First-principles data

Compound, System, Theory, Remark, Result
amorphous InGaZnO4 with a low mass density of 5.53 g cm⁻³, "O atom (neighbours Zn at 1.92 Å (which has 5 O), In at 2.02 Å (5 O), In at 2.06 Å (4 O); 2.77 Å from the defect) at an O vacancy holding two H (charge 0; as two H on metals; the missing O was bonded to 1 In, 1 Ga and 1 Zn; nearest metals Zn at 2.6 Å, In at 2.6 Å, Ga at 2.7 Å, Zn at 2.9 Å and Zn at 3.2 Å)", LAK on r2SCAN geometries, such values missed their lab check; a learned potential made the glass, ¹⁷O quadrupole coupling constant (C_Q) 4.81 MHz; electric field gradient asymmetry parameter 0.13
"amorphous multicomponent oxide with In, Ga and Zn cations in a mole ratio of 1:1:4", "O atom (bonded to 1 Ga and 3 Zn; 2.97 Å from the defect) at an O vacancy holding one H (charge -1; as H on metal; the missing O was bonded to 2 Ga and 1 Zn; nearest metals Ga at 1.8 Å, Zn at 1.9 Å, Ga at 2.7 Å, Ga at 3.1 Å and Ga at 3.4 Å)", HSE06 on r2SCAN geometries, "such values missed their lab check; a learned potential made the glass; it may ionize in a larger cell; metals trap two of the electrons, and in HSE06 such forms are almost never as stable as charge +1", ¹⁷O quadrupole coupling constant (C_Q) -2.76 MHz